Computed values

Q: What does LAK on r2SCAN geometries give for an H atom (neighbours Zn at 1.73 Å (which has 3 O), Ga at 1.78 Å (4 O); nearest O at 2.46 and 2.49 Å) at interstitial H (charge -1; as H on metal; nearest metals Zn at 1.7 Å, Ga at 1.8 Å, Ga at 3.0 Å, Zn at 3.3 Å and Ga at 3.3 Å) in a-InGaZnO₄ (cooling rate 3 K/ps) (remark: such values missed their lab check, which had only other elements; a learned potential made the glass; usually not the lowest form at this charge; includes a lasting rearrangement of the glass)?
A: The quadrupolar coupling C_Q(²H) is 0.064 MHz and the quadrupolar asymmetry parameter ηQ is 0.22.

Task: estimate the rev-vdW-DF2//r2SCAN+rVV10 result for NMe3 adsorbed on α-quartz SiO2(0001) with 9.7 geminal silanols per nm² (adsorbed without dissociation, 0.70/nm²) (remark: the same calculation in r2SCAN+rVV10 missed its lab check).
Answer: adsorption energy E_ads (negative = exothermic) -0.74 eV